Computed values

At the RPBE//rev-vdW-DF2 level, the reaction HCOOH* → CHOH* + O* on Mo(110) precovered with 10.7 O per nm² (1.12 nm² cell) (remark: the layer has a lower arrangement that the search missed; the barrier may be far too high, as the path may not begin at the reactant's lowest pose; counts from the reactant's rearranged layer; the top may be too high, as its layer is in a higher form than the reactant's) shows a reverse activation barrier from the separately adsorbed products of 2.15 eV and a change in transition-state energy from the clean surface, with both energies relative to the gas of 1.54 eV.